First-principles data

pseudomorphic tungsten on palladium (110) by r²SCAN+rVV10 -> biaxial strain ε vs. fcc (110) at equal volume per atom (tensile > 0) -2.3 %
pseudomorphic molybdenum on aluminum (100) by r²SCAN+rVV10 -> biaxial misfit strain relative to the film's own bcc (100) plane (tensile positive) -10.3 %, biaxial strain ε vs. fcc (100) at equal volume per atom (tensile > 0) 0.7 %
epitaxial Hf film lattice-matched in plane to the bare MgO(100) substrate by r²SCAN+rVV10 -> biaxial strain ε vs. fcc (100) at equal volume per atom (tensile > 0) -5.8 %
pseudomorphic Hf on single-layer MoS2 by r²SCAN+rVV10 -> misfit strain εm of the film, referenced to its own hcp (0001) (tensile positive) -0.4 %
pseudomorphic Rh on Ni(111) by r²SCAN+rVV10 -> in-plane biaxial strain relative to the film's own bulk fcc (111) (positive = tensile) -8.5 %
pseudomorphic Zr on bare TiC(100) by r²SCAN+rVV10 -> biaxial strain ε vs. fcc (100) at equal volume per atom (tensile > 0) -4.7 %
pseudomorphic aluminum on a bare WC (0001) surface terminated by tungsten by r²SCAN+rVV10 -> in-plane biaxial strain relative to the film's own bulk fcc (111) (positive = tensile) 3.1 %
pseudomorphic Pd on single-layer WSe2 by r²SCAN+rVV10 -> in-plane biaxial strain relative to the film's own bulk fcc (111) (positive = tensile) 19.9 %
pseudomorphic hafnium on tantalum (100) by r²SCAN+rVV10 -> biaxial strain ε vs. fcc (100) at equal volume per atom (tensile > 0) 4.6 %
pseudomorphic vanadium on iron (100) by r²SCAN+rVV10 -> biaxial misfit strain relative to the film's own bcc (100) plane (tensile positive) -4.0 %
pseudomorphic osmium on gold (110) by r²SCAN+rVV10 -> biaxial strain ε vs. fcc (110) at equal volume per atom (tensile > 0) 7.4 %
epitaxial Pd film lattice-matched in plane to the bare TiN(100) substrate by r²SCAN+rVV10 -> in-plane biaxial strain relative to the film's own bulk fcc (100) (positive = tensile) 8.6 %, in-plane misfit strain with respect to bcc (100) of the same atomic volume (positive in tension) -3.3 %